Relaxed structures from a DFT study of a free-standing 1.49 nm thick (11-20) film of Al3Ir (P63/mmc); 7 atomic layers

They can include metastable forms, forms that only their symmetry keeps from distorting, and reference structures, such as a clean host or a free molecule. Many lattices were held, and may come from another functional.

A film (42 Al and 14 Ir atoms), relaxed in PBEsol:
56
Lattice="7.3947 0 0 0 7.7377 0 0 0 27.8" pbc="T T F"
Al 7.369 1.934 7.335
Al 0.025 5.803 7.335
Al 2.503 0.624 7.378
Al 2.503 3.245 7.378
Al 4.891 4.493 7.378
Al 4.891 7.114 7.378
Ir 4.879 1.934 7.649
Ir 2.516 5.803 7.649
Al 6.158 0.611 9.525
Al 6.158 3.258 9.525
Al 1.237 4.48 9.525
Al 1.237 7.127 9.525
Al 3.616 1.934 9.649
Al 3.779 5.803 9.649
Ir 1.139 1.934 9.686
Ir 6.255 5.803 9.686
Al 2.422 0.606 11.731
Al 2.422 3.263 11.731
Al 4.972 4.475 11.731
Al 4.972 7.132 11.731
Ir 4.851 1.934 11.798
Al 7.315 1.934 11.76
Al 0.08 5.803 11.76
Ir 2.543 5.803 11.798
Al 6.131 0.613 13.9
Ir 1.155 1.934 13.9
Al 3.617 1.934 13.9
Al 6.131 3.256 13.9
Al 1.263 4.482 13.9
Al 3.778 5.803 13.9
Ir 6.24 5.803 13.9
Al 1.263 7.125 13.9
Ir 4.851 1.934 16.002
Al 7.315 1.934 16.04
Al 0.08 5.803 16.04
Ir 2.543 5.803 16.002
Al 2.422 0.606 16.069
Al 2.422 3.263 16.069
Al 4.972 4.475 16.069
Al 4.972 7.132 16.069
Ir 1.139 1.934 18.114
Ir 6.255 5.803 18.114
Al 3.616 1.934 18.151
Al 3.779 5.803 18.151
Al 6.158 0.611 18.275
Al 6.158 3.258 18.275
Al 1.237 4.48 18.275
Al 1.237 7.127 18.275
Ir 4.879 1.934 20.151
Ir 2.516 5.803 20.151
Al 2.503 0.624 20.422
Al 2.503 3.245 20.422
Al 4.891 4.493 20.422
Al 4.891 7.114 20.422
Al 7.369 1.934 20.465
Al 0.025 5.803 20.465

A film (42 Al and 14 Ir atoms), relaxed in r2SCAN:
56
Lattice="7.3947 0 0 0 7.7377 0 0 0 27.8" pbc="T T F"
Al 7.377 1.934 7.345
Al 0.018 5.803 7.345
Al 2.509 0.629 7.385
Al 2.509 3.239 7.385
Al 4.886 4.498 7.385
Al 4.886 7.108 7.385
Ir 4.89 1.934 7.651
Ir 2.504 5.803 7.651
Al 6.16 0.615 9.529
Al 6.16 3.254 9.529
Al 1.234 4.484 9.529
Al 1.234 7.123 9.529
Al 3.627 1.934 9.647
Al 3.767 5.803 9.647
Ir 1.157 1.934 9.687
Ir 6.237 5.803 9.687
Al 2.428 0.611 11.733
Al 2.428 3.258 11.733
Al 4.966 4.48 11.733
Al 4.966 7.126 11.733
Ir 4.867 1.934 11.792
Al 7.328 1.934 11.759
Al 0.066 5.803 11.759
Ir 2.527 5.803 11.792
Al 6.137 0.618 13.9
Ir 1.17 1.934 13.9
Al 3.632 1.934 13.9
Al 6.137 3.251 13.9
Al 1.258 4.487 13.9
Al 3.763 5.803 13.9
Ir 6.225 5.803 13.9
Al 1.258 7.12 13.9
Ir 4.867 1.934 16.008
Al 7.328 1.934 16.041
Al 0.066 5.803 16.041
Ir 2.527 5.803 16.008
Al 2.428 0.611 16.067
Al 2.428 3.258 16.067
Al 4.966 4.48 16.067
Al 4.966 7.126 16.067
Ir 1.157 1.934 18.113
Ir 6.237 5.803 18.113
Al 3.627 1.934 18.153
Al 3.767 5.803 18.153
Al 6.16 0.615 18.271
Al 6.16 3.254 18.271
Al 1.234 4.484 18.271
Al 1.234 7.123 18.271
Ir 4.89 1.934 20.149
Ir 2.504 5.803 20.149
Al 2.509 0.629 20.415
Al 2.509 3.239 20.415
Al 4.886 4.498 20.415
Al 4.886 7.108 20.415
Al 7.377 1.934 20.455
Al 0.018 5.803 20.455
